| Crystal | Symmetry | Method | Result |
|---|---|---|---|
| H2TeO4 | Pc, monoclinic | r²SCAN+rVV10 | volume 10 Å³ per atom |
| KLiMoO4 | P6_3, hexagonal | GGA-PBE | ρ 2.67 g cm⁻³; signed distance to the hull of all other phases (positive above) -3 meV atom⁻¹; atomisation energy per atom 5.22 eV/atom |